r2SCAN+rVV10 with HSE06 band edges run on Bi2OS2(001) [P4/nmm] on GaAs(110) [F-43m], fit 2 finished: valence band offset ΔE_v (positive if lower in the substrate) = -0.516 eV, conduction band offset ΔE_c (positive if lower in the substrate) = -0.883 eV
r2SCAN+rVV10 with HSE06 band edges run on Cu2HgGeS4(103) [I-42m] on CuGaS2(103) [I-42d], fit 2 finished: valence band offset ΔE_v (positive if lower in the substrate) = 0.105 eV, conduction band offset ΔE_c (positive if lower in the substrate) = -0.995 eV
DFT-r2SCAN run on rock salt titanium nitride, partner: GaN(10-10), face: (1 1 1) finished: adhesion energy per unit area on GaN(10−10) from r2SCAN DFT = 2.44 J/m2
r2SCAN+rVV10 run on SnO2(100) [P42/mnm]/TaBO4(110) [I41/amd] finished: work of separation per unit area = 1.90 J/m2, shortest interatomic distance across the interface = 1.92 Å, interfacial dipole shift = -0.975 eV
r2SCAN+rVV10 with HSE06 band edges run on HfO2(011) [Pbca] on InF3(01-12) [R-3c] finished: valence band offset ΔE_v (positive if lower in the substrate) = 2.50 eV, conduction band offset ΔE_c (positive if lower in the substrate) = 2.07 eV
r2SCAN+rVV10 run on SrO(100) [Fm-3m]/Li3As(0001) [P63/mmc] finished: work of separation per unit area = 1.15 J/m2, shortest interatomic distance across the interface = 1.82 Å, interfacial dipole shift = -0.930 eV
HSE06 with spin–orbit coupling run on junction between InxGa1−xAs (x = 0.3125) and GaAs on In0.125Al0.875As(001) finished: conduction band offset ΔE_c (positive if lower in the first layer) = 0.262 eV, valence band offset ΔE_v (positive if lower in the second layer) = 0.0370 eV, calculated energy gap of the first layer = 0.839 eV, calculated energy gap of the second layer = 1.14 eV
r2SCAN+rVV10 with HSE06 band edges run on LaYO3(100) [Pnma] on SrHCl(001) [P4/nmm] finished: valence band offset ΔE_v (positive if lower in the substrate) = -0.521 eV, conduction band offset ΔE_c (positive if lower in the substrate) = 0.794 eV